Computed values

| Formula | System | Method | Remark | Log10 of the equilibrium fractional coverage by the intact molecule, ignoring reactions (250 °C) |
|---|---|---|---|---|
| clean (111) surface of copper | 1,3-dimethylimidazol-2-ylidene adsorbed, 0.88 nm² supercell, gas pressure 10 Pa | transition-state theory on optB88-vdW//r²SCAN+rVV10 | not checked against measurements | 0.0 |